With DFT (PBEsol), we obtain for Pb4CdSTe4 (R3m) a harmonic mean of the directional hole effective masses of 0.198 m₀, a shear modulus (VRH average) of 20.60 GPa, a Young's modulus E in the Hill approximation of 54.29 GPa, a C$_{11}$ of 76.17 GPa and a C$_{12}$ of 35.30 GPa.
With HSE06 hybrid DFT, we obtain for B2 PdAl (+1.2% biaxial strain parallel to (001)) a calculated VBM–CBM gap of 0.0 eV.